Relaxed structures from a DFT study of these cases:
- bulk polar (Pca21) Hf0.5Zr0.5O2; ordered alloy, stress-free
- bulk hcp Ru; stress-free
- a shorted capacitor of polar (Pca21) Hf0.5Zr0.5O2 (111) between Ru(0001) electrodes; 6 cation planes thick, ordered alloy, hcp Ru strained to fit the film, abrupt single-domain model

They can include metastable forms, forms that only their symmetry keeps from distorting, and reference structures, such as a clean host or a free molecule. Many lattices were held, and may come from another functional. Learned potentials proposed many of the starting structures, and made any amorphous part.

A periodic stack of film and electrode (12 Hf, 48 O, 35 Ru, 7 W and 12 Zr atoms), relaxed in r2SCAN+rVV10 with its third lattice vector free:
114
Lattice="-3.4862 6.227 0 -7.2698 0 0 2.7987 -1.252 30.8846" pbc="T T T"
Hf -8.954 3.231 0.137
O -3.538 2.008 0.489
O -9.034 5.408 0.909
O -6.934 2.942 0.956
O -0.641 0.402 1.699
O -4.602 3.769 1.934
O -3.326 0.013 2.063
O -1.866 3.219 2.245
Hf -3.562 2.058 2.711
O -5.475 1.176 2.797
Zr -7.278 2.108 2.849
Zr -8.668 5.288 2.956
Hf -5.167 5.359 3.049
O -6.95 4.125 3.499
O -1.752 1.235 3.799
O -3.217 5.117 3.876
O -4.09 2.54 4.631
O -8.086 5.845 4.967
O -6.83 2.138 5.071
O -5.353 5.344 5.195
O -1.691 3.306 5.707
Hf -7.012 4.159 5.705
Zr -3.497 4.233 5.799
Zr -1.404 1.179 5.882
Hf -5.156 1.267 5.99
O 0.316 0.019 6.446
O -3.211 1.019 6.83
O -5.212 3.358 6.753
O -7.56 4.641 7.612
O -0.828 1.735 7.912
O -3.037 4.258 8.019
O -5.351 1.237 8.131
Hf 0.256 0.057 8.646
O -5.173 5.423 8.657
Zr -3.49 0.131 8.75
Zr -4.887 3.302 8.846
Hf -1.37 3.381 8.945
O -3.179 2.14 9.408
O -8.698 5.487 9.707
O -6.693 3.12 9.785
O -0.299 0.537 10.565
O -4.317 3.858 10.865
O -3.022 0.149 10.966
O -1.562 3.349 11.076
O -5.173 1.317 11.637
Hf -3.229 2.174 11.611
Zr -6.992 2.241 11.703
Zr -8.358 5.421 11.784
Hf -4.84 5.504 11.906
O -6.654 4.243 12.368
O -1.454 1.405 12.695
O -2.878 5.223 12.702
O -3.803 2.675 13.523
O -4.189 -0.211 13.784
O -6.553 2.278 13.927
O -5.033 5.476 14.048
Hf -6.7 4.323 14.574
Zr -3.265 4.328 14.677
Hf -4.891 1.337 14.806
Zr -0.999 1.307 14.806
O -1.336 3.57 14.84
O 0.682 0.073 15.12
O -5.033 3.466 15.794
O -2.978 1.62 15.923
W 0.565 -0.247 17.248
W -8.225 4.076 17.202
W -4.059 0.437 17.447
W -6.156 2.354 17.433
W -3.528 3.184 17.429
W -5.51 4.941 17.429
W -1.524 1.411 17.577
Ru -5.656 0.801 19.519
Ru -2.423 4.383 19.463
Ru -7.107 5.238 19.546
Ru -0.967 -0.104 19.572
Ru -3.049 1.701 19.61
Ru -0.397 2.62 19.554
Ru -5.059 3.492 19.565
Ru 0.566 -0.377 21.704
Ru -4.11 0.513 21.702
Ru -1.471 1.411 21.697
Ru -6.144 2.298 21.701
Ru -3.505 3.216 21.704
Ru -0.911 4.088 21.696
Ru -5.561 4.97 21.715
Ru -0.974 -0.076 23.796
Ru -5.657 0.818 23.807
Ru -3.032 1.707 23.79
Ru -0.406 2.609 23.81
Ru -5.066 3.471 23.805
Ru -2.423 4.38 23.822
Ru -7.107 5.252 23.81
Ru 0.55 -0.381 25.942
Ru -4.1 0.522 25.883
Ru -1.478 1.418 25.88
Ru -6.152 2.286 25.939
Ru -3.49 3.184 25.913
Ru -5.53 4.976 25.885
Ru -0.895 4.086 25.969
Ru -3.51 -0.878 27.948
Ru -0.983 -0.099 27.919
Ru -3.003 1.695 27.888
Ru -5.042 3.439 27.893
Ru -5.638 0.745 27.959
Ru -0.453 2.58 28.004
Ru -2.514 4.338 28.037
O -5.013 3.19 29.866
O 1.704 0.366 30.018
O -2.865 -0.179 30.051
O -0.501 2.929 30.12
O -2.67 4.089 30.403
Zr -2.406 1.93 30.724
Hf -0.741 4.934 30.714
Zr -4.547 4.966 30.764

A periodic stack of film and electrode (12 Hf, 48 O, 35 Ru, 7 W and 12 Zr atoms), relaxed in r2SCAN+rVV10 with its third lattice vector free:
114
Lattice="-3.4862 6.227 0 -7.2698 0 0 1.3131 -0.6052 30.966" pbc="T T T"
Zr -5.26 3.187 0.071
Hf -1.766 3.159 0.182
O -3.554 2.003 0.601
O -8.881 5.311 0.763
O -7.104 3.073 0.952
O -0.568 0.302 1.701
O -4.664 3.718 2.034
O -3.311 0.004 2.096
O -1.943 3.211 2.271
O -5.506 1.165 2.707
Hf -3.571 2.003 2.816
Zr -7.309 2.099 2.888
Zr -8.689 5.279 2.946
Hf -5.175 5.356 3.102
O -6.991 4.103 3.503
O -1.744 1.217 3.805
O -3.217 5.098 3.895
O -4.123 2.51 4.671
O -8.089 5.862 4.917
O -6.84 2.111 5.049
O -5.369 5.326 5.213
O -1.713 3.289 5.684
Hf -7.045 4.144 5.725
Zr -3.524 4.213 5.847
Zr -1.422 1.168 5.944
Hf -5.185 1.239 6.045
O -6.958 -0.001 6.452
O -3.239 1.007 6.835
O -5.264 3.327 6.76
O -7.62 4.648 7.598
O -0.814 1.75 7.89
O -3.062 4.227 8.003
O -5.371 1.214 8.169
O -5.201 5.423 8.585
Hf 0.227 0.028 8.687
Zr -3.53 0.096 8.8
Zr -4.913 3.293 8.877
Hf -8.669 3.37 8.984
O -3.171 2.114 9.396
O -8.754 5.442 9.723
O -6.723 3.148 9.791
O -0.369 0.55 10.548
O -4.274 3.915 10.787
O -3.06 0.087 10.948
O -1.575 3.343 11.119
O -5.202 1.301 11.532
Hf -3.259 2.15 11.594
Zr -7.026 2.206 11.731
Zr -8.382 5.393 11.844
Hf -4.871 5.473 11.966
O -6.609 4.223 12.389
O -1.525 1.34 12.668
O -2.924 5.352 12.762
O -3.954 2.818 13.342
O -4.183 -0.177 13.753
O -6.605 2.182 13.871
O -5.04 5.506 14.146
O -8.637 3.544 14.357
Hf -6.746 4.28 14.58
Zr -3.244 4.265 14.702
Zr -1.081 1.311 14.77
Hf -4.906 1.377 14.798
O -6.546 0.123 15.361
O -2.979 1.739 15.43
O -5.06 3.395 15.489
Ru -5.929 0.44 17.409
Ru -3.131 1.416 17.461
Ru -7.866 2.367 17.505
Ru -5.246 3.252 17.511
Ru -7.318 4.952 17.477
Ru -4.668 5.859 17.526
Ru -2.561 4.085 17.565
Ru -2.73 -0.087 19.54
Ru -0.104 0.818 19.54
Ru -4.768 1.684 19.49
Ru -2.138 2.573 19.568
Ru -6.805 3.494 19.568
Ru -4.168 4.364 19.561
Ru -8.822 5.267 19.574
Ru -1.172 -0.375 21.647
Ru -5.824 0.531 21.646
Ru -3.235 1.395 21.643
Ru -5.237 3.169 21.649
Ru -7.86 2.29 21.652
Ru -2.627 4.07 21.663
Ru -7.279 4.966 21.661
Ru -4.182 4.359 23.738
Ru -2.716 -0.079 23.751
Ru -0.108 0.806 23.765
Ru -4.76 1.692 23.754
Ru -2.133 2.58 23.751
Ru -6.788 3.454 23.755
Ru -8.837 5.252 23.772
Ru -7.26 4.942 25.816
Ru -1.128 -0.392 25.915
Ru -5.852 0.582 25.914
Ru -3.23 1.435 25.895
Ru -0.638 2.262 25.932
Ru -5.207 3.183 25.922
Ru -2.678 4.02 25.909
W -8.868 5.246 27.809
W -2.677 -0.047 27.869
W -6.726 3.385 27.962
W -4.742 1.634 28.218
W -2.158 2.622 28.194
W -0.142 0.822 28.33
W -4.2 4.364 28.293
O -7.275 4.951 29.207
O -2.033 3.486 30.24
O -0.069 0.743 30.344
O -4.528 0.762 30.323
O -4.265 4.574 30.466
Zr -2.476 -0.478 30.799
Hf -2.137 5.524 30.775
